Calculations on the gas-phase dissociation Pt(MeCp)Me2(NH2)⁻ (rearranged) → Pt(MeCp)Me(NH2) + CH3⁻ with ωB97M-V//ωB97X-D3(BJ) (remark: not checked against measurements) yield a fragmentation energy at 0 K of 2.79 eV. Calculations on the gas-phase dissociation MgCp(iPr)⁺ → Mg(iPr) + Cp⁺ with ωB97M-V//ωB97X-D3(BJ) (remark: not checked against measurements) yield a fragmentation energy at 0 K of 4.63 eV. With ωB97M-V//ωB97X-D3(BJ), we obtain for the gas-phase dissociation RuH(hfac)(CO)2⁺ → Ru(hfac)(CO)2⁺ + H (hfac: hexafluoroacetylacetonato) (remark: not checked against measurements) a fragmentation energy at 0 K of 2.22 eV. Calculations on the gas-phase dissociation Sc(NMe2)2(OH)⁻ → Sc(NMe2)2 + OH⁻ with ωB97M-V//ωB97X-D3(BJ) (remark: not checked against measurements) yield a fragmentation energy at 0 K of 4.03 eV. With ωB97M-V//ωB97X-D3(BJ), we obtain for the gas-phase dissociation Sc(NMe2)2(OH)⁻ → Sc(NMe2)(OH)⁻ + NMe2 (remark: not checked against measurements) a fragmentation energy at 0 K of 3.21 eV. Calculations on the gas-phase dissociation SeCl(OSiMe3)⁺ → SeCl + OSiMe3⁺ (rearranged) with ωB97M-V//ωB97X-D3(BJ) (remark: not checked against measurements) yield a fragmentation energy at 0 K of 0.58 eV. Calculations on the gas-phase dissociation Pt(OH)(hfac)⁻ → Pt(hfac) + OH⁻ (hfac: hexafluoroacetylacetonato) with ωB97M-V//ωB97X-D3(BJ) (remark: not checked against measurements) yield a fragmentation energy at 0 K of 4.27 eV. With ωB97M-V//ωB97X-D3(BJ), we obtain for the gas-phase dissociation CoCp(PF3)⁻ → CoCp + PF3⁻ (remark: not checked against measurements) a fragmentation energy at 0 K of 3.15 eV.